formula	space group	system	method	remark	result
Al3Zr	I4/mmm	0.2 at.% excess Al, D023 structure	r²SCAN + transition-state theory with r²SCAN vibrations	this method missed its lab check on diffusion in compounds; a lower path may exist	Arrhenius activation energy of the c-axis mass-transport diffusion coefficient of Zr (not the tracer coefficient) at 300 °C 4.97 eV; log₁₀ of the c-axis Zr diffusivity for net mass transport (not the tracer diffusivity) in cm²/s at 100 °C -67.4; log₁₀ of the c-axis Zr diffusivity for net mass transport (not the tracer diffusivity) in cm²/s at 300 °C -44.0; log₁₀ of the c-axis Zr diffusivity for net mass transport (not the tracer diffusivity) in cm²/s at 400 °C -37.5; D0,c(Zr), net-transport diffusivity, not tracer 0.5 cm²/s; ΔV* for Zr diffusion ∥ c (net transport, not tracer) 1.63 atomic volumes
AlZr	Cmcm	off-stoichiometric, +0.2 at.% Zr	r²SCAN + transition-state theory with r²SCAN vibrations	this method missed its lab check on diffusion in compounds; a lower path may exist	diffusion activation energy Q of Zr along [010] for net transport, not tracer diffusion, at 300 °C 3.55 eV; log10 D_Zr (cm²/s) at 100 °C, ∥ b, net transport, not tracer -52.1; log10 D_Zr (cm²/s) at 300 °C, ∥ b, net transport, not tracer -35.3; log10 D_Zr (cm²/s) at 400 °C, ∥ b, net transport, not tracer -30.7; frequency factor D0 of the zirconium net-transport diffusivity (not the tracer value), b-axis direction 8e-05 cm²/s; activation volume of the non-tracer, net-transport diffusivity of Zr in the [010] direction 0.48 atomic volumes